Relaxed structures from a DFT study of interstitial H near the interface of amorphous HfO2 on amorphous SiO2

They can include metastable forms and reference structures, such as a clean host or a free molecule. Learned potentials proposed many of the starting structures, and made any amorphous part.

A periodic cell (HHf40O150Si35, charge -1), relaxed in HSE06:
226
Lattice="11 0 0 0 11 0 0 0 24.3671" pbc="T T T"
O 7.017 3.655 0.059
Si 8.023 2.37 0.163
Hf 7.99 7.384 0.157
Hf 3.244 10.744 0.294
O 0.789 8.618 0.516
O 1.126 3.315 0.583
O 7.087 1.217 0.88
Hf 4.299 7.579 0.963
O 9.319 2.833 1.056
Hf 10.549 4.704 1.149
O 8.673 5.766 1.332
O 6.211 8.056 1.253
Hf 10.772 10.21 1.27
O 1.499 0.25 1.362
O 9.023 8.693 1.464
Hf 7.363 10.132 1.553
O 3.928 0.87 1.898
O 3.468 9.306 1.879
O 9.145 0.199 2.007
Hf 2.208 2.161 2.095
O 4.163 3.32 2.404
O 0.533 5.978 2.353
O 3.345 6.723 2.505
Hf 5.65 1.939 2.65
O 7.392 2.946 2.9
O 5.867 10.839 2.895
Hf 7.764 4.939 3.028
O 0.185 9.111 3.018
O 0.277 1.795 3.064
Hf 9.301 1.963 3.134
O 9.771 4.2 3.207
Hf 1.609 7.643 3.335
O 1.817 3.765 3.368
O 5.824 5.452 3.426
O 7.653 9.295 3.398
Hf 3.672 10.504 3.535
Hf 3.781 4.952 3.578
Hf 9.368 8.303 3.628
O 2.566 1.119 3.971
O 8.191 6.673 4.027
O 8.281 0.657 4.415
Hf 0.311 5.083 4.375
O 2.726 8.86 4.485
O 5.399 1.751 4.601
O 10.915 7.137 4.601
O 2.168 6.062 4.661
Hf 6.679 10.252 4.871
Hf 1.127 2.103 5.045
O 9.966 2.475 5.227
O 7.504 4.458 5.214
O 4.69 10.275 5.192
O 3.893 3.977 5.329
Hf 6.531 6.367 5.382
O 6.145 8.32 5.357
O 0.283 0.289 5.643
O 9.27 8.953 5.551
O 4.529 6.384 5.665
O 1.255 3.98 5.81
O 10.062 5.327 6.061
Hf 9.239 0.452 6.181
Hf 4.155 8.463 6.182
Hf 4.472 2.28 6.313
Hf 8.84 3.74 6.469
O 2.453 1.73 6.647
Hf 2.785 5.279 6.628
Hf 9.842 7.276 6.664
O 7.362 10.71 6.723
O 7.799 6.632 6.984
Hf 1 10.209 7.138
O 8.389 1.919 7.209
O 2.929 9.9 7.163
O 0.578 8.228 7.284
O 4.922 0.666 7.482
O 5.963 2.945 7.555
O 3.162 7.119 7.553
O 9.988 10.441 7.809
O 1.212 5.603 7.949
O 5.094 8.818 7.909
O 3.437 3.777 7.957
O 0.107 2.982 8.081
Hf 6.784 1.028 8.248
O 8.816 4.33 8.401
O 5.579 5.774 8.536
Hf 1.909 2.321 8.584
O 9.707 6.738 8.723
O 1.181 0.366 8.763
Hf 4.008 10.504 8.921
Hf 7.713 6.087 9.032
Hf 1.633 7.427 8.985
Hf 10.765 4.657 9.105
Hf 5.166 3.913 9.278
Hf 4.742 7.488 9.357
O 6.055 10.527 9.517
O 3.484 1.465 9.582
O 3.075 8.819 9.558
O 8.468 1.001 9.653
O 6.82 7.715 9.729
Hf 10.248 10.69 9.795
O 0.412 8.867 9.989
O 6.048 2.167 10.072
O 6.997 4.481 10.142
O 3.16 6.351 10.134
O 1.424 3.624 10.339
O 0.59 6.137 10.363
Hf 8.071 2.791 10.577
O 9.029 9.248 10.615
O 9.87 3.695 10.827
Hf 7.055 9.448 10.871
O 4.042 3.862 10.995
O 10.873 0.961 11.126
O 8.634 6.374 11.243
Hf 10.327 7.619 11.178
O 5.07 8.475 11.245
O 4.037 10.797 11.383
Hf 4.213 1.878 11.506
Hf 2.289 5.4 11.638
Hf 0.315 2.68 11.868
H 6.261 5.866 12.032
Si 4.275 9.469 12.247
O 7.271 10.891 12.174
O 2.383 1.928 12.448
O 7.969 2.392 12.46
Si 7.536 6.435 12.455
O 1.089 7.011 12.452
O 7.284 8.073 12.714
O 5.51 1.71 12.98
O 2.968 8.902 12.979
Si 7.04 1.202 13.073
O 0.917 4.378 13.088
O 3.512 5.98 13.115
O 9.999 8.031 13.117
O 5.33 9.671 13.496
O 0.298 2.035 13.813
Si 0.298 7.388 13.825
Si 1.772 1.432 13.904
O 7.935 5.761 13.857
Si 6.388 8.576 14.024
O 1.666 10.851 14.032
Si 2.263 9.412 14.34
Si 4.411 6.082 14.418
O 5.598 7.223 14.412
O 7.516 0.877 14.584
O 9.609 3.995 14.617
Si 0.16 4.502 14.556
O 5.032 4.596 14.642
O 0.068 6.108 14.761
O 1.077 8.437 14.76
O 2.795 1.973 15.013
Si 8.355 4.867 15.135
O 7.391 9.259 15.095
O 3.308 9.475 15.558
O 7.199 3.894 15.742
Si 7.848 10.74 15.651
O 3.654 6.432 15.827
O 0.825 3.942 15.92
Si 5.6 3.881 15.979
O 9.386 10.879 16.172
O 5.018 2.394 16.25
O 8.749 5.864 16.359
Si 3.483 1.945 16.467
O 0.443 1.436 16.835
O 6.99 0.019 16.98
Si 3.438 9.934 17.085
O 3.305 0.521 17.179
Si 1.017 2.941 17.168
O 5.027 4.713 17.261
Si 4.363 6.194 17.267
Si 10.145 0.627 17.395
O 2.614 2.924 17.42
O 5.651 7.131 17.525
O 4.902 9.601 17.604
Si 8.964 5.771 17.951
O 2.442 9.104 18.043
Si 6.26 10.219 18.143
O 9.258 1.735 18.198
O 8.849 4.242 18.419
O 10.331 6.485 18.424
O 3.288 6.558 18.412
O 10.524 10.547 18.542
O 0.287 3.378 18.55
O 7.085 8.947 18.703
O 7.838 6.491 18.805
Si 6.567 7.421 18.815
Si 9.754 3.063 18.989
Si 2.669 7.897 19.103
O 6.042 0.237 19.361
O 1.276 7.512 19.738
Si 10.72 7.189 19.828
Si 9.983 10.189 20.03
O 9.945 8.582 20.133
O 5.832 7.075 20.204
O 3.63 8.418 20.313
O 8.514 10.793 20.304
Si 7.073 0.461 20.572
O 9.605 2.944 20.607
O 7.194 2.047 20.769
O 10.434 6.178 21.068
O 10.972 10.867 21.127
Si 4.671 7.551 21.21
Si 8.314 2.862 21.59
O 3.851 6.287 21.794
O 6.417 10.834 21.883
O 7.722 4.311 21.971
O 5.396 8.452 22.354
O 0.97 7.559 22.535
Si 0.423 0.294 22.612
O 0.951 1.844 22.624
Si 10.607 6.619 22.625
O 5.154 4.221 22.694
O 2.553 4.089 22.812
Si 3.826 5.123 22.937
O 8.563 2.084 23.007
Si 6.102 9.762 23.01
O 1.732 10.266 22.979
O 9.352 7.473 23.12
Si 6.648 4.619 23.155
Si 1.597 8.643 23.513
Si 1.891 2.806 23.559
O 6.742 6.144 23.59
O 10.779 5.405 23.684
O 10.4 10.928 23.771
O 3.167 8.558 23.878
O 7.439 9.402 23.864
O 5.13 10.428 24.109
O 2.985 1.81 24.216
O 3.901 5.873 24.356

A periodic cell (HHf80O300Si70, charge +1), relaxed in HSE06:
451
Lattice="11 11 0 -11 11 0 0 0 24.3671" pbc="T T T"
Hf -2.979 7.36 0.14
O -3.963 14.656 0.1
O 7.026 14.651 0.075
Hf -2.973 18.345 0.119
Hf 3.365 10.776 0.226
Si -3.008 13.332 0.175
Si 8.034 13.372 0.182
Hf -7.779 10.73 0.265
O 0.793 19.601 0.436
O 1.153 3.28 0.552
O 0.821 8.79 0.61
O 1.207 14.271 0.561
Hf -6.685 7.601 0.892
Hf 4.338 7.591 0.928
O -3.982 12.207 0.901
O 7.109 12.234 0.937
O -1.688 13.771 1.05
O -1.663 2.826 1.075
Hf -0.39 4.681 1.134
Hf -0.415 15.615 1.115
O -4.778 8.019 1.248
O 6.26 8.047 1.216
Hf -0.217 21.189 1.189
O -9.506 11.254 1.328
O 1.717 11.272 1.32
O -2.28 5.754 1.384
Hf -0.121 10.468 1.439
O -2.281 16.764 1.359
O -1.954 19.688 1.4
O -2.022 8.647 1.469
Hf -3.719 10.052 1.52
Hf 7.32 10.101 1.486
O -7.636 9.255 1.866
O 3.542 9.313 1.871
O -7.088 11.842 1.882
O 4.037 11.921 1.864
O -1.98 11.13 1.996
O 9.175 11.161 1.989
Hf 2.276 13.133 2.06
Hf -8.761 13.171 2.078
O 0.569 5.998 2.315
O 0.603 16.871 2.303
O -6.764 14.292 2.406
O 3.392 6.724 2.484
O 4.163 14.384 2.512
O 3.425 17.696 2.464
Hf -5.334 12.882 2.634
Hf 5.683 12.966 2.676
O -5.213 10.756 2.89
O 5.891 10.834 2.916
O 0.166 12.351 2.888
O -3.628 13.938 2.909
O 0.218 20.053 2.933
O 0.2 9.156 3.041
O 7.442 13.972 2.963
Hf -3.18 15.907 3.031
O 0.321 1.823 3.087
Hf -1.686 1.905 3.1
Hf -3.09 4.941 3.095
Hf -1.745 12.88 3.104
O 1.916 3.865 3.23
O -1.151 4.167 3.233
O -1.225 15.119 3.18
Hf 1.638 18.584 3.241
Hf 1.636 7.67 3.272
O 7.621 9.211 3.31
O -3.417 9.23 3.398
O 1.487 14.456 3.396
O -5.019 5.501 3.502
Hf -1.648 8.32 3.489
Hf -7.359 10.453 3.502
Hf 3.751 10.492 3.498
O -5.109 16.446 3.47
Hf -1.634 19.269 3.462
Hf 3.816 4.946 3.551
Hf 4.011 16.091 3.658
O 2.582 12.062 3.918
O -8.426 12.096 3.959
O -2.739 17.63 4.101
O -2.706 6.673 4.165
Hf 0.41 5.051 4.317
Hf 0.34 15.971 4.319
O -2.793 11.613 4.394
O 8.272 11.595 4.37
O -0.081 7.132 4.515
O -8.274 8.758 4.468
O 2.779 8.828 4.463
O -0.102 18.079 4.483
O -5.559 12.645 4.617
O 5.398 12.73 4.607
O 2.185 16.96 4.578
O 2.195 6.069 4.66
Hf 6.708 10.164 4.834
Hf -4.386 10.23 4.852
Hf 1.137 12.996 4.992
Hf 1.111 1.952 5.074
O -0.989 13.355 5.146
O -1.014 2.33 5.226
O -6.384 10.222 5.204
O 4.722 10.229 5.201
O -3.391 4.454 5.339
O -7.055 14.93 5.316
O 3.88 14.907 5.31
O -3.432 15.405 5.292
O 6.167 8.243 5.364
O -4.868 8.28 5.406
O -1.654 9.037 5.433
Hf -4.456 17.28 5.39
O -1.704 19.992 5.384
Hf -4.396 6.345 5.46
O 4.541 17.314 5.525
O 4.532 6.34 5.633
O 1.313 3.877 5.728
O 0.316 11.182 5.68
O -10.681 11.168 5.756
O 1.266 14.894 5.814
O -0.817 5.296 6.044
O -0.878 16.26 6.01
Hf -6.879 8.399 6.132
Hf 4.171 8.415 6.142
Hf -1.754 11.318 6.097
Hf 9.229 11.388 6.129
Hf -6.498 13.211 6.286
Hf 4.467 13.226 6.304
Hf -1.155 18.256 6.34
Hf -1.091 7.304 6.378
Hf -2 3.669 6.497
Hf -2.048 14.631 6.473
Hf 2.817 5.217 6.586
O -8.501 12.681 6.642
O 2.452 12.677 6.611
Hf 2.744 16.171 6.569
O -3.659 10.629 6.708
O 7.342 10.676 6.694
O -3.018 6.736 6.991
O -3.077 17.668 6.971
O 0.565 8.062 7.221
O 2.883 9.802 7.239
Hf 0.931 10.091 7.198
O -2.583 12.812 7.15
O 8.386 12.87 7.179
O 0.493 19.002 7.189
O -8.18 9.787 7.278
Hf 0.856 21.019 7.292
O 3.125 18.044 7.407
O 3.204 7.056 7.523
O -6.063 11.593 7.504
O 4.933 11.608 7.5
O -5.016 13.874 7.569
O 5.953 13.909 7.557
O -1.092 10.335 7.789
O 9.838 10.349 7.802
O -5.922 8.745 7.898
O 5.122 8.768 7.907
O 3.446 14.719 7.931
O 0.073 3.022 8.019
O 3.461 3.738 7.956
O 1.283 5.517 8.008
O 1.253 16.488 8.015
O 0.044 13.986 8.057
Hf -4.175 11.939 8.222
Hf 6.797 11.99 8.225
O -5.3 5.779 8.287
O -2.191 4.28 8.425
O 5.647 5.737 8.378
O -2.198 15.27 8.383
Hf 1.874 2.254 8.502
Hf 1.858 13.264 8.512
O -10.013 11.429 8.736
O 1.051 11.39 8.719
Hf -3.273 6.043 8.921
Hf 1.74 7.364 8.936
Hf -6.967 10.401 8.912
Hf 4.032 10.422 8.909
Hf -3.285 17.01 8.918
Hf 1.747 18.335 8.9
O -1.258 6.571 9.094
O -1.286 17.541 9.117
Hf -0.204 4.648 9.157
Hf -5.814 14.887 9.198
Hf 5.165 14.956 9.178
Hf -0.212 15.625 9.174
Hf 4.845 7.427 9.349
Hf -6.135 7.43 9.375
O -7.589 12.36 9.524
O 3.422 12.364 9.519
O -7.828 8.64 9.621
O 3.166 8.683 9.619
O -4.911 10.441 9.563
O 6.091 10.48 9.58
O 0.437 19.9 9.595
O 0.435 8.879 9.705
O -2.537 12.047 9.65
O 8.471 12.101 9.652
O -4.083 7.618 9.815
O 6.898 7.608 9.805
Hf -0.807 10.749 9.754
Hf 10.144 10.808 9.759
O 6.021 13.207 10.032
O 3.428 17.091 9.958
O 3.362 6.17 10.097
O -5 13.155 10.078
O -4.071 4.593 10.174
O -4.044 15.528 10.171
O 1.399 3.556 10.304
O 1.401 14.558 10.282
O 0.844 6.135 10.487
O 0.885 17.194 10.493
O 9.058 9.301 10.638
Hf -2.984 13.826 10.6
Hf 8.017 13.896 10.566
O -1.941 9.28 10.678
O -1.142 3.732 10.849
Hf -0.656 18.644 10.836
Hf -0.682 7.612 10.866
O -1.167 14.708 10.85
O 4.035 14.77 10.939
Hf -3.951 9.378 10.978
Hf 7.055 9.375 10.953
O -6.99 14.771 10.97
O -0.118 11.952 11.106
O -0.137 0.943 11.167
O -5.905 8.399 11.305
O 5.096 8.413 11.314
O -7.085 10.677 11.321
O 3.906 10.702 11.344
Hf 2.444 5.016 11.399
Hf -6.805 12.733 11.429
Hf 4.221 12.773 11.407
Hf 2.535 16.095 11.461
O -2.144 6.587 11.827
O -2.123 17.647 11.828
Hf 0.238 2.654 11.92
Hf 0.277 13.671 11.871
Si -6.832 9.371 12.235
Si 4.2 9.409 12.233
O -3.737 10.891 12.183
O 7.288 10.864 12.201
O -8.629 12.999 12.383
O 2.415 13.031 12.367
O 7.964 13.388 12.425
O 0.364 7.72 12.534
O -3.101 13.399 12.472
O 0.308 18.86 12.521
O -5.559 12.65 12.935
O 5.495 12.668 12.891
O 1.012 4.415 13.029
H 3.14 7.122 13.006
O -3.782 8.202 12.954
O 7.2 8.213 12.966
O 2.93 8.682 13
O -8.108 8.752 13.008
O 0.988 15.402 12.966
O 3.454 16.887 13.045
O 3.426 6.17 13.149
Si -4.013 12.194 13.078
Si 7.032 12.206 13.051
Si -2.687 7.006 13.263
Si -2.662 18.052 13.267
O -5.821 9.753 13.474
O 5.173 9.778 13.502
O 0.316 2 13.816
O 1.925 10.873 13.767
Si 1.844 12.464 13.811
O 0.328 12.958 13.755
Si -9.168 12.485 13.867
O -9.083 10.908 13.955
O -3.353 5.814 14.109
Si 0.007 7.577 14.086
Si -4.851 8.662 14.149
O -3.343 16.855 14.102
Si 0.016 18.623 14.075
O -1.594 7.738 14.214
Si 6.202 8.743 14.18
O -1.368 15.202 14.244
O -1.592 18.779 14.242
Si 2.199 9.417 14.31
O -1.36 4.219 14.398
O -5.65 7.298 14.397
Si -8.763 9.404 14.357
Si 0.223 15.61 14.422
Si 4.31 17.033 14.397
Si 0.238 4.602 14.507
Si 4.356 6.154 14.544
O 5.389 7.398 14.563
O -3.574 11.9 14.601
O 7.455 11.961 14.592
O 5.033 15.595 14.649
O -6.002 15.682 14.615
O 0.413 17.188 14.667
O 0.436 6.184 14.754
O 0.854 8.727 14.831
O 0.886 19.71 14.876
O 2.787 13.036 14.958
O -8.199 13.142 14.95
Si -2.621 15.794 15.098
Si -2.657 4.823 15.194
O -3.938 9.353 15.29
O 7.156 9.436 15.275
O 3.234 9.412 15.524
O -7.721 9.368 15.584
Si 7.799 10.891 15.727
O -3.804 14.842 15.691
O -3.802 3.83 15.794
Si -3.365 10.826 15.764
O 0.69 14.907 15.796
O 3.52 17.326 15.799
O 0.74 3.924 15.882
O 3.465 6.36 15.876
Si -5.4 14.944 15.958
Si 5.575 14.883 16.008
O 9.375 10.972 16.122
O -6.02 13.485 16.243
O -1.83 10.887 16.301
O 4.927 13.42 16.31
O -2.051 5.673 16.426
Si -7.552 13.012 16.42
O -1.923 16.497 16.366
Si 3.374 12.979 16.458
O 0.262 12.464 16.828
O 0.44 1.448 16.868
Si 3.418 9.967 17.023
O -4.253 11.244 17.039
O -7.762 11.547 17.018
Si -7.65 9.953 17.081
O 7.112 11.258 17.131
O 3.075 11.529 17.086
Si 0.858 13.972 17.099
Si 0.979 2.971 17.164
O -5.913 15.842 17.225
Si 4.302 17.22 17.224
Si 4.171 6.183 17.338
O 4.964 9.904 17.343
O 5.024 15.761 17.269
O 2.583 2.973 17.394
O -5.428 7.212 17.387
Si 10.113 11.666 17.4
O 2.457 13.952 17.369
Si -1.014 11.678 17.465
O 5.212 7.366 17.659
O -6.228 9.664 17.723
Si -2.112 16.735 17.941
Si -2.003 5.774 18.03
O 2.574 9.046 18.026
O -8.674 9.168 18.048
Si 6.244 10.373 18.138
O -1.738 1.806 18.2
Si -4.862 10.321 18.192
O -1.894 12.826 18.22
O -3.437 17.558 18.174
O 0.113 14.493 18.446
O 3.25 17.627 18.375
O 0.265 3.446 18.539
O 3.042 6.397 18.472
O -0.66 6.534 18.498
O -3.939 9.045 18.55
O 10.412 10.539 18.524
O -0.856 17.566 18.479
O -3.211 6.594 18.628
O 6.974 9.023 18.649
O -0.595 10.644 18.64
O -2.182 4.315 18.67
Si -4.48 7.523 18.657
Si 6.431 7.508 18.707
O -2.333 15.35 18.725
Si -1.357 14.121 19.043
Si -1.237 3.09 19.055
Si 2.667 7.861 19.125
Si 2.597 18.941 19.084
O 5.945 11.274 19.428
O -5.071 11.22 19.496
O 1.204 18.512 19.689
O 1.248 7.726 19.808
Si -0.279 7.269 19.884
Si -0.346 18.213 19.856
Si 9.91 10.204 20.031
O -5.2 7.202 20.061
Si -1.113 10.222 20.123
O 5.994 7.062 20.201
O -1.134 8.612 20.189
O -1.109 19.602 20.202
O 3.742 8.33 20.25
O -7.457 8.444 20.314
O 8.435 10.789 20.318
O -2.598 10.777 20.417
Si 7.014 11.489 20.613
O -1.343 2.869 20.666
Si -4.017 11.49 20.675
O -1.384 13.884 20.656
O -3.845 13.079 20.789
O 7.192 13.069 20.803
O -0.482 6.216 21.102
Si -6.339 7.592 21.127
O -0.579 17.149 21.061
O -0.069 21.908 21.08
Si 4.778 7.498 21.181
O -0.127 10.875 21.234
Si -2.655 2.842 21.622
Si -2.692 13.84 21.619
O 3.951 6.234 21.747
O 3.919 17.28 21.709
O 6.36 10.872 21.937
O -3.212 4.304 22.005
O -4.683 10.946 22.027
O -3.241 15.302 22.016
O 5.428 8.436 22.347
O -5.606 8.476 22.286
O 1.022 18.486 22.498
O 0.976 1.84 22.584
Si -10.579 11.302 22.558
O 1.007 12.878 22.584
Si -0.347 17.556 22.615
Si -0.334 6.63 22.663
O 1.015 7.577 22.657
Si 0.438 11.346 22.663
O -5.826 15.173 22.733
O 5.191 15.217 22.672
O 2.577 4.082 22.794
O 2.592 15.117 22.773
Si 3.859 5.104 22.921
O -9.282 10.256 22.911
Si 3.873 16.142 22.873
Si -4.912 9.736 23.035
Si 6.169 9.72 23.011
O 1.752 10.311 22.98
O -2.487 13.027 23.023
O 8.565 13.053 23.038
O -1.603 7.465 23.139
O -1.584 18.422 23.128
Si -4.323 4.608 23.157
Si -4.336 15.594 23.181
Si 1.608 19.628 23.436
Si 1.922 2.786 23.521
Si 1.974 13.811 23.508
O -4.238 6.132 23.59
Si 1.597 8.723 23.593
O -4.258 17.127 23.593
O -0.187 5.387 23.692
O 10.403 10.94 23.725
O -0.191 16.33 23.664
O -7.824 8.586 23.816
O -3.544 9.349 23.823
O 7.541 9.354 23.793
O 3.194 8.628 23.887
O -0.509 11.083 23.914
O 3.103 12.818 24.117
O -7.982 12.783 24.172
O 3.902 5.899 24.318
O -5.834 10.271 24.264
O 5.309 10.331 24.25
O 3.927 16.914 24.283
